First-principles data

Formula  Symmetry  Theory  E$_f$ [eV atom⁻¹]
lithium vanadium disulfide (LiVS$_2$)  R$\bar{3}$m  r2SCAN+rVV10  -1.37
CoCuAl$_3$  P3m1  r²SCAN  -0.38
AuHgCd  I4mm  r2SCAN+rVV10  -0.07
AlSi$_8$As  R3m  r2SCAN+rVV10  -0.09
Sc2Zr3Sb3  P63/mcm  r²SCAN  -0.81
PtWO$_4$  Pnma  r2SCAN+U  -1.49
GaV$_2$O$_4$  I4$_1$/amd  r²SCAN  -2.42
Rb$_2$Mg$_3$Te$_4$  Pm  r2SCAN+rVV10  -1.16